At the DFT-PBEsol level, Sn2Cd2ZnTe5 (space group R3m) shows a formation energy of -0.2 eV/atom.

According to GW (G0W0 from PBEsol), K2NiF4-type Ba2ZrO4 has a calculated smallest direct gap of 4.893 eV.

At the DFT-r2SCAN level, CdHg3Zn2S6 (space group P3m1) shows a mean electron effective mass of 0.09 m_e.

At the rVV10 level, ScBrI2 (space group C2/m) (pressure: 6 GPa) shows a volume of 30 Å³/atom.

At the LDA+SOC level, CsBe2Cl5 (space group C2) shows a mean electron effective mass of 0.42 m_e.

According to r2SCAN-L, MgGeZn2O4 (space group Pmm2) (remark: doubtful: it includes the strain energy of another functional's geometry) has a formation energy of -1.7 eV/atom.

According to DD-r2SCANH, AlN (space group F-43m) has a calculated band gap of 5.6 eV. As measured, it has a band gap of 5.4 eV (zincblende, 0 K).

According to DFT (LDA), In3As2P (space group I-4m2) has a bulk modulus of 63 GPa.